Q: What does transition-state theory on r2SCAN+rVV10 give for the reaction O-H* + MoO2Cl2 → O-MoO2Cl* + HCl at a full inhibitor layer of (dimethylamino)trimethylsilane (bound by SiMe3(NMe2) + H* → SiC3H9* + C2H7N; 2.0 per nm²), less one molecule per cell, on OH- and NH-terminated β-Si3N4(0001) (6.0 OH/nm², 6.0 NH/nm²) (1.50 nm² slab cell, gas phase at 10 Pa) (remark: not checked against measurements; the slab has a lower form; with estimated vibrations)?
A: The base-10 logarithm of the product desorption rate constant in s⁻¹ at 400 °C is 12.7 and the log10 of the fraction of impinging molecules that react at 400 °C is -3.6.